Computed values

tetragonal RbMnP (P4/nmm), neutral Mn vacancy (V_Mn), 24-atom supercell, referenced to the pure elements by DFT-LDA (remark: doubtful: it includes the strain energy of another functional's geometry) → energy of formation 1.35 eV
orthorhombic Ba₂CuSn₃ (Fmmm), neutral Ba vacancy (V_Ba) (next to 4 Cu and 8 Sn), 24-atom supercell, referenced to the pure elements by PET-OMat-S (machine-learned potential) → energy of formation 2.66 eV
monoclinic Mg₂HgZn₃S₆ (Cm), neutral S vacancy (V_S) (next to 1 Hg, 2 Mg and 1 Zn), 36-atom supercell, referenced to the pure elements by DFT (r2SCAN) → energy of formation 2.52 eV
tetragonal ErIr₂Si₂ (I4/mmm), neutral Er vacancy (V_Er), 25-atom supercell, referenced to the pure elements by PET-OMat-S (machine-learned potential) → energy of formation 3.91 eV
trigonal TaWMo₂N₄ (P-3m1), neutral Ta vacancy (V_Ta), 32-atom supercell, referenced to the pure elements by hybrid DFT (HSE06) (remark: doubtful: it includes the strain energy of another functional's geometry) → energy of formation 1.01 eV
monoclinic Al₆NAsSb₄ (C2), neutral Sb vacancy (V_Sb) (site 4 of 4), 36-atom supercell, referenced to the pure elements by DFT (r2SCAN) → energy of formation 2.66 eV
monoclinic NiPt (C2/m), neutral Ni vacancy (V_Ni) (next to 4 Ni and 8 Pt), Ni-rich case, periodic cell with 32 atoms by DFT (r2SCAN) → energy of formation 1.30 eV
SrMgZn2Ge2 (P-3m1), neutral Mg-on-Ge antisite, 24-atom cell, from the pure elements by SOGGA → energy of formation 1.43 eV
monoclinic YAg₅Al₇ (C2), neutral Al vacancy (V_Al) (next to 4 Ag and 6 Al), 26-atom supercell, referenced to the pure elements by MACE-MPA-0 (machine-learned potential) → energy of formation 0.52 eV
monoclinic ordered W₀.₇₅Mo₀.₂₅O₂ (Cm), neutral W vacancy (V_W) (site 3 of 3), 36-atom supercell, referenced to the pure elements by DFT (r2SCAN) → energy of formation 0.47 eV
monoclinic Pb₆Se₅Te (C2/m), neutral Pb vacancy (V_Pb) (site 1 of 2), 36-atom supercell, referenced to the pure elements by DFT (r2SCAN) (remark: doubtful) → energy of formation 2.22 eV
monoclinic ordered Ta₀.₁₂₅Nb₀.₈₇₅As₀.₂₅P₀.₇₅ (Cm), neutral Nb vacancy (V_Nb) (site 2 of 7), 32-atom supercell, referenced to the pure elements by rev-vdW-DF2 (remark: doubtful: it includes the strain energy of another functional's geometry) → energy of formation 4.17 eV
CrMn2InN (Cmmm), neutral Mn-on-N antisite, 30-atom cell, from the pure elements by DFT (PBEsol) (remark: doubtful) → energy of formation 5.62 eV
Ti3Nb3Si4 (Amm2), neutral Ti vacancy (6-fold site), 30-atom cell, from the pure elements by hybrid DFT (HSE06) (remark: doubtful: it includes the strain energy of another functional's geometry) → energy of formation 4.20 eV
trigonal TaSn₂Pt₂Se₁₀ (P-3m1), neutral Ta-on-Pt antisite (Ta_Pt), 45-atom supercell, referenced to the pure elements by r2SCAN+D3(BJ) → energy of formation -0.41 eV
Na4BaAs2 (R-3m), neutral As vacancy, 28-atom cell, from the pure elements by DFT (PBEsol) → energy of formation 2.89 eV
tetragonal Ag₂HgGeTe₄ (I-4), neutral Hg vacancy (V_Hg), 32-atom supercell, referenced to the pure elements by DFT (r2SCAN) → energy of formation 1.28 eV
HfZrSn2S8 (I-4m2), neutral Sn vacancy (site 1 of 2), 24-atom cell, from the pure elements by DFT (PBEsol) → energy of formation 3.21 eV
tetragonal Y₃Zn (P4/mmm), neutral interstitial Zn (Znᵢ), Y-rich case, periodic cell with 32 atoms by MACE-MPA-0 (machine-learned potential) → energy of formation 1.04 eV
tetragonal Fr₃LuF₆ (I4/m), neutral Fr vacancy (V_Fr) (8-fold site), 30-atom supercell, referenced to the pure elements by r2SCAN+D3(BJ) (remark: doubtful: it includes the strain energy of another functional's geometry) → energy of formation 6.34 eV
monoclinic Ag₃Al (C2/c), neutral Ag vacancy (V_Ag) (next to 8 Ag and 4 Al), Ag-rich case, periodic cell with 32 atoms by DFT-LDA (remark: doubtful: it includes the strain energy of another functional's geometry) → energy of formation 1.12 eV
wurtzite ZnS (P63mc), neutral Zn interstitial, 36-atom cell, S-rich by DFT (r2SCAN) → energy of formation 5.40 eV
rhombohedral AgSnBi (R-3m), neutral Sn vacancy (V_Sn), 24-atom supercell, referenced to the pure elements by DFT (PBEsol) → energy of formation 1.23 eV
tetragonal Y₂Sc₄Ge₃O₂ (I4/mmm), neutral O vacancy (V_O), 33-atom supercell, referenced to the pure elements by SevenNet-l3i5 (machine-learned potential) → energy of formation 6.44 eV
trigonal ordered Ga₀.₅Al₀.₅As₀.₅Sb₀.₅ (P3m1), neutral As-on-Sb antisite (As_Sb), 36-atom supercell, referenced to the pure elements by DFT (PBEsol) → energy of formation -0.67 eV
rhombohedral Ta₂Mo₃ (R-3m), neutral Ta-on-Mo antisite (Ta_Mo) (next to 4 Mo and 4 Ta), Ta-rich case, periodic cell with 35 atoms by DFT (PBEsol) → energy of formation -0.27 eV
Y3Ir2NiAl3 (P31m), neutral Al interstitial, 27-atom cell, from the pure elements by PET-OMAD-S (machine-learned potential) → energy of formation 2.26 eV
trigonal Y₃Pt₂AgIn₃ (P31m), neutral interstitial In (Inᵢ), 27-atom supercell, referenced to the pure elements by PET-OMAD-S (machine-learned potential) → energy of formation 2.57 eV
hexagonal Zr₃NbC₂N₂ (P-6m2), neutral C vacancy (V_C), 32-atom supercell, referenced to the pure elements by r2SCAN+D3(BJ) → energy of formation 1.06 eV
cubic Ti₆Al₂O (Fm-3m), neutral O vacancy (V_O), 36-atom supercell, referenced to the pure elements by DFT (r2SCAN) → energy of formation 6.13 eV
Zr₂TiPdTe₈, neutral Te vacancy (V_Te) (site 6 of 8) in a sheet, 36-atom supercell, referenced to the pure elements by SevenNet-0 (machine-learned potential) → energy of formation 1.62 eV
trigonal Mg₃Cd₃STe₅ (P3m1), neutral Cd vacancy (V_Cd) (next to 4 Te), 48-atom supercell, referenced to the pure elements by vdW-DF-cx (remark: doubtful: it includes the strain energy of another functional's geometry) → energy of formation 2.32 eV